crystal	space group	system	method	remark	electron effective mass m* [m0]
Cd2Pb3S5	C2/m	-	DFT-r2SCAN	-	0.32
Br5Cs2Na3	C2/m	-	DFT-PBEsol	-	0.34
4H-Br2Cd	-	-	mTASK	-	0.47
Br6CaCsIn	P312	-	DFT-r2SCAN	-	0.81
H2ILa	R-3m	sheet, 1-layer slab	MGGAC	-	1.29
Be2Zn3SSe4	I-4m2	-	HLE16	-	0.25
In7GaSe5S3	Pm	sheet, 2 layers	r2SCAN+rVV10	-	0.19
Sc2S2Se	Immm	-	DFT-r2SCAN	-	0.49
BrCs2F2I3	I4mm	-	DFT-HSE06	-	0.43
Cd3STe3Zn	R3m	-	DFT (LDA)	doubtful: the gap is so narrow that the bands may be inverted	0.04
Sn3GeSe4S4	P1	-	r2SCAN+D3(BJ)	-	0.29
In2S3	Cmc21	sheet, 2-layer stack	rVV10	-	0.18
GeO4Ra2	I4/mmm	-	DFT-PBEsol	-	0.31
Al6As6Ga3InSb4	C2	-	DFT-r2SCAN	-	0.11
O15SbSr5Ta3	P3m1	-	DFT-r2SCAN	-	0.99
Cu2LiSe4Ta	P-42m	-	DFT (LDA)	-	0.92
HgMgTe2	P3m1	-	SCAN	doubtful: the gap is so narrow that the bands may be inverted	0.04
CdH5K3	I4/mcm	-	DFT-PBEsol	-	0.57
AgAs2	P21/c	-	DFT (LDA)	-	0.17
K2PtI3Br	Amm2	-	DFT-PBEsol	-	0.55
Ag2CdHgRb2Se4	C222	-	DFT-r2SCAN	-	0.16
Cu4InGaAl2S8	Amm2	-	DFT-PBEsol	-	0.16
AgAlSiTe4	I-4	-	TASK	-	0.54
Br6InRh	C2	sheet, 1-layer slab	vdW-DF-cx	-	2.56
AgCrP2S6	P2/c	sheet, 2-layer stack	DFT-r2SCAN	not the ground state	1.15
Mn2O7Ta2	C2/m	-	MVS	not the ground state	1.84
ZrSe2I2	C2/m	-	r2SCAN+D3(BJ)	-	1.04
CsKMg2As2	P4mm	-	DFT-PBEsol	-	0.14
AgAuCl4	C2/c	-	rVV10	-	1.14
BaS6Ta2	C2/m	-	DFT-HSE06	-	0.74
Hf3N4Se2Ti	Cm	-	DFT-HSE06	-	0.47
Cl2Cs2F4Pt	I4/mmm	-	DFT-r2SCAN	-	0.87